{"formula": "SnSc₄Te₃", "sg": "I4/mmm", "xc": "r2SCAN+rVV10", "density of states at the Fermi energy [per eV per atom]": 0.50}
{"formula": "Ba6AsS2I3", "sg": "C2/m", "xc": "r2SCAN+rVV10", "density of states at the Fermi energy [per eV per atom]": 0.41}
{"formula": "Bi₅Pt₃Te", "sg": "P2/m", "xc": "r2SCAN+rVV10", "density of states at the Fermi energy [per eV per atom]": 0.39}
{"formula": "La6AgGa5", "sg": "Immm", "xc": "DFT-r2SCAN", "density of states at the Fermi energy [per eV per atom]": 0.86}